First-principles data

Calculations on a Ga-for-Al substitution in Ti2Cu3Al in P63/mmc, no. 194 (1 in 6) with MACE-MPA-0 (machine-learned potential) yield a substitutional energy of 0.0 eV.
With r²SCAN+SOC, we obtain for La3Pd2Sn4 in C2/m a DOS near E_F (about ±0.2 eV) of 0.502 states/eV per atom.
Calculations on Sc substituting for Mg in MgMoN2 in P63/mmc (1 in 8) with CAM-B3LYP (remark: doubtful) yield a computed max. energy gap near E_F of 1.394 eV, a total magnetization of the cell of 0.500 μB and a maximum spin magnetic moment on a single atom of 0.115 μB.
With MACE-MPA-0 (machine-learned potential), we obtain for the (100) surface of YCo2Ge2 in P4/nmm (6.0 Å film) a surface formation energy of 1.5 J/m2.
With HSE06 hybrid DFT, we obtain for a C-for-N substitution in SrCa2ZnN in Pmmm, no. 47 (1 in 6) a substitutional energy of 3.3 eV.
Calculations on W2Mo2Co in Cm, no. 8 with DFT (PBEsol) yield a net magnetization of 0.3 μ_B/atom.
With rev-vdW-DF2, we obtain for a neutral Cd monovacancy in Yb2CdS4 in I41/amd, no. 141 (28-atom cell) a DOS near E_F (about ±0.4 eV) of 0.411 states/eV per atom.
Calculations on As substituting for Sn in Zr6IrSn2 in P-62m (1 in 6) with DFT (PBEsol) yield a DOS near E_F (about ±0.4 eV) of 0.956 states/eV per atom.